Simulation summary

We ran transition-state theory on optB88-vdW//r2SCAN+rVV10 on the reaction Ru(chd)(CO)3 → Ru(chd)(CO)2* + CO* (Ru(chd)(CO)3 = tricarbonyl(1,3-cyclohexadiene)ruthenium) on bare W(110) (1.13 nm² cell, gas at 10 Pa) (remark: r2SCAN+rVV10 missed its lab check on sticking probabilities; the product can fall back, so it assumes a further step that takes 1 s) and found that its log10(net TOF / s⁻¹) at 150 °C, without competing reactions is 3.0, its log10(net TOF / s⁻¹) at 250 °C, without competing reactions is 2.6, its log10(net TOF / s⁻¹) at 350 °C, without competing reactions is 2.2 and its log10(net TOF / s⁻¹) at 450 °C, without competing reactions is 2.0.
When the reaction RuCpEt(CO)2 → Ru(C5H5)(CO)2* + Et* (RuCpEt(CO)2 = dicarbonyl(cyclopentadienyl)(ethyl)ruthenium) on hydroxylated m-ZrO₂(-111) with 4.5 bridging OH/nm² (cell footprint 1.33 nm², gas pressure set to 10 Pa) is calculated with transition-state theory on r2SCAN+rVV10 (remark: this method missed its lab check on sticking probabilities; a higher saddle may lie on the way; a lower path may exist; the product can fall back, so it assumes a further step that takes 1 s; the saddle covers only part of the step; with estimated vibrations), the log10(net TOF / s⁻¹) at 150 °C, without competing reactions is -17.3, the log10(net TOF / s⁻¹) at 250 °C, without competing reactions is -16.7, the log10(net TOF / s⁻¹) at 350 °C, without competing reactions is -16.3 and the log10(net TOF / s⁻¹) at 450 °C, without competing reactions is -16.0.
We ran transition-state theory on optB88-vdW//r2SCAN+rVV10 on the reaction [C8H17S]* + HfCp(NMe2)3 → NMe2* + [C8H17S]Hf(C5H5)(NMe2)2 (HfCp(NMe2)3 = (cyclopentadienyl)tris(dimethylamido)hafnium) at a full inhibitor layer of 1-octanethiol (bound by OctSH → C8H17S* + ½ H2; 6.1 per nm²), less one molecule per cell, on bare copper(111) (cell footprint 1.48 nm², gas pressure set to 10 Pa) (remark: not checked against measurements; a lower path may exist; from a constrained structure, not a true saddle; the final products' energy is unknown; with estimated vibrations) and found that its log10(net TOF / s⁻¹) at 150 °C, without competing reactions is -70.9, its log10(net TOF / s⁻¹) at 250 °C, without competing reactions is -57.8 and its log10(net TOF / s⁻¹) at 350 °C, without competing reactions is -48.9.
We ran transition-state theory on optB88-vdW//r2SCAN+rVV10 on the reaction O-[C8H11O2Si]* + HfCp(NMe2)3 → O-Hf(C5H5)(NMe2)2* + [C8H11O2Si]NMe2 (HfCp(NMe2)3 = (cyclopentadienyl)tris(dimethylamido)hafnium) at a full inhibitor layer of trimethoxy(phenyl)silane (bound by SiPh(OMe)3 + H* → SiC8H11O2* + CH4O; 2.1 per nm²), less one molecule per cell, on a-SiO₂ with an OH site density of 4.1 sites/nm² (cell footprint 1.45 nm², gas pressure set to 10 Pa) (remark: not checked against measurements; an unconfirmed saddle; one patch of a glass that a learned potential made; the reference layer relaxed to a lower form; the slab has a lower form; with estimated vibrations) and found that its log10(net TOF / s⁻¹) at 150 °C, without competing reactions is -10.4, its log10(net TOF / s⁻¹) at 250 °C, without competing reactions is -8.2 and its log10(net TOF / s⁻¹) at 350 °C, without competing reactions is -7.4.
When the reaction O-H* + AlMe2(OiPr) → O-AlMe2* + iPrOH (AlMe2(OiPr) = isopropoxodimethylaluminium) at a full inhibitor layer of (dimethylamino)trimethylsilane (bound by SiMe3(NMe2) + H* → SiC3H9* + C2H7N; 2.7 per nm²) on a-Al₂O₃ with an OH site density of 7.2 sites/nm² (cell footprint 1.11 nm², gas pressure set to 10 Pa) is calculated with transition-state theory on HSE06-D3(BJ)//r2SCAN+rVV10 (remark: not checked against measurements; from a constrained structure, not a true saddle; one patch of a glass that a learned potential made; the slab has a lower form; the top may be a constrained point on the way into the layer; with estimated vibrations), the log10(net TOF / s⁻¹) at 150 °C, without competing reactions is -2.9, the log10(net TOF / s⁻¹) at 250 °C, without competing reactions is -3.5 and the log10(net TOF / s⁻¹) at 350 °C, without competing reactions is -3.9.
When the reaction MoO2Cl2 → MoO2Cl* + Cl* on a-HfO₂ with an OH site density of 6.7 sites/nm² (cell footprint 1.19 nm², gas pressure set to 10 Pa) is calculated with transition-state theory on ωB97M-V//r2SCAN+rVV10 (remark: r2SCAN+rVV10 missed its lab check on sticking probabilities; a higher saddle may lie on the way; one patch of a glass that a learned potential made; other bonds change too; the product can fall back, so it assumes a further step that takes 1 s; the saddle may be that of another motion), the log10(net TOF / s⁻¹) at 150 °C, without competing reactions is -0.6, the log10(net TOF / s⁻¹) at 250 °C, without competing reactions is -0.4, the log10(net TOF / s⁻¹) at 350 °C, without competing reactions is -0.5 and the log10(net TOF / s⁻¹) at 450 °C, without competing reactions is -2.1.
When the reaction Mo(PhEt)2 → Mo(PhEt)* + PhEt* (Mo(PhEt)2 = bis(ethylbenzene)molybdenum) at a full inhibitor layer of acetic acid (bound by AcOH → C2H3O2* + ½ H2; 5.6 per nm²), less one molecule per cell, on bare TiN(100) (1.78 nm² cell, gas at 10 Pa) is calculated with transition-state theory on r2SCAN+rVV10 (remark: not checked against measurements; a by-product's leaving isn't counted; a spectator ligand has slipped on or left its metal; from a constrained structure, not a true saddle; with estimated vibrations), the log10(net TOF / s⁻¹) at 150 °C, without competing reactions is -22.6, the log10(net TOF / s⁻¹) at 250 °C, without competing reactions is -18.6 and the log10(net TOF / s⁻¹) at 350 °C, without competing reactions is -15.9.
We ran transition-state theory on rev-vdW-DF2//r2SCAN+rVV10 on the reaction [C4H9S]* + MoCl5 → Cl* + [C4H9S]MoCl4 at a full inhibitor layer of butanethiol (bound by BuSH + OH* → C4H9S* + H2O; 5.6 per nm²) on native copper oxide modeled as Cu₂O(100) with 5.6 bridging OH nm⁻² (cell footprint 1.43 nm², gas pressure set to 10 Pa) (remark: not checked against measurements; a higher saddle may lie on the way; a surface atom is drawn up, over an unknown barrier; from a constrained structure, not a true saddle; includes a rearrangement of the surface; other bonds change too; the adsorbed precursor is ionized, so this holds only at about one per cell; the top may be a constrained point on the way into the layer; with estimated vibrations) and found that its log10(net TOF / s⁻¹) at 250 °C, without competing reactions is -21.6, its log10(net TOF / s⁻¹) at 400 °C, without competing reactions is -16.7 and its log10(net TOF / s⁻¹) at 550 °C, without competing reactions is -13.6.
We ran transition-state theory on r2SCAN+rVV10 on the reaction Ge-H* + aniline → Ge-NHPh* + H2 on Si₀.₅Ge₀.₅(100)-2×1 surface with one hydrogen atom bonded to each end of every dimer (cell footprint 1.22 nm², gas pressure set to 10 Pa) (remark: this method missed its lab check on sticking probabilities; from a constrained structure, not a true saddle; one random arrangement of the alloy; with estimated vibrations) and found that its log10(net TOF / s⁻¹) at 150 °C, without competing reactions is -20.1, its log10(net TOF / s⁻¹) at 250 °C, without competing reactions is -16.4, its log10(net TOF / s⁻¹) at 350 °C, without competing reactions is -13.9 and its log10(net TOF / s⁻¹) at 450 °C, without competing reactions is -12.1.
When the reaction [C6H5N]H* + Hf(NMe2)4 → [C6H5N]Hf(NMe2)3* + HNMe2 (Hf(NMe2)4 = tetrakis(dimethylamido)hafnium) at a full inhibitor layer of aniline (bound by aniline → C6H6N* + ½ H2; 2.0 per nm²), less one molecule per cell, on bare Co(0001) (1.47 nm² cell, gas at 10 Pa) is calculated with transition-state theory on rev-vdW-DF2//r2SCAN+rVV10 (remark: not checked against measurements; with estimated vibrations), the log10(net TOF / s⁻¹) at 150 °C, without competing reactions is -1.2, the log10(net TOF / s⁻¹) at 250 °C, without competing reactions is -2.0 and the log10(net TOF / s⁻¹) at 350 °C, without competing reactions is -2.5.
When the reaction [C4H4S]* + Ru(tmm)(CO)3 → [C4H4S]Ru(tmm)(CO)2* + CO (Ru(tmm)(CO)3 = tricarbonyl(trimethylenemethane)ruthenium) at a full inhibitor layer of thiophene (bound by thiophene → C4H4S*; 2.5 per nm²), less one molecule per cell, on bare ruthenium(0001) (cell footprint 1.57 nm², gas pressure set to 10 Pa) is calculated with transition-state theory on optB88-vdW//r2SCAN+rVV10 (remark: not checked against measurements; from a constrained structure, not a true saddle; other bonds change too; the top may be a constrained point on the way into the layer; with estimated vibrations), the log10(net TOF / s⁻¹) at 150 °C, without competing reactions is 1.7, the log10(net TOF / s⁻¹) at 250 °C, without competing reactions is 1.0 and the log10(net TOF / s⁻¹) at 350 °C, without competing reactions is 0.6.
When the reaction N-[C2H6ClSi]* + HfCl4 → N-HfCl3* + [C2H6ClSi]Cl at a full inhibitor layer of dichlorodimethylsilane (bound by SiMe2Cl2 + H* → SiC2H6Cl* + HCl; 2.6 per nm²), less one molecule per cell, on a-Si₃N₄ with 4.3 NH₂/nm² and 4.3 NH/nm² (cell footprint 1.16 nm², gas pressure set to 10 Pa) is calculated with transition-state theory on rev-vdW-DF2//r2SCAN+rVV10 (remark: not checked against measurements; an unconfirmed saddle; its edge-sharing tetrahedra may be unusually reactive; one patch of a glass that a learned potential made; the slab has a lower form; with estimated vibrations), the log10(net TOF / s⁻¹) at 150 °C, without competing reactions is -27.1, the log10(net TOF / s⁻¹) at 250 °C, without competing reactions is -20.7 and the log10(net TOF / s⁻¹) at 350 °C, without competing reactions is -17.6.
When the reaction O-H* + Hf(NMe2)4 → O-Hf(NMe2)3* + HNMe2 (Hf(NMe2)4 = tetrakis(dimethylamido)hafnium) at a full inhibitor layer of acetic acid (bound by AcOH + OH* → C2H3O2* + H2O; 3.9 per nm²), less one molecule per cell, on a-Ta₂O₅ with an OH site density of 4.7 sites/nm² (cell footprint 1.27 nm², gas pressure set to 10 Pa) is calculated with transition-state theory on rev-vdW-DF2//r2SCAN+rVV10 (remark: not checked against measurements; from a constrained structure, not a true saddle; one patch of a glass that a learned potential made; the separated products may be too high; the slab has a lower form; with estimated vibrations), the log10(net TOF / s⁻¹) at 150 °C, without competing reactions is 4.1, the log10(net TOF / s⁻¹) at 250 °C, without competing reactions is 3.5 and the log10(net TOF / s⁻¹) at 350 °C, without competing reactions is 2.0.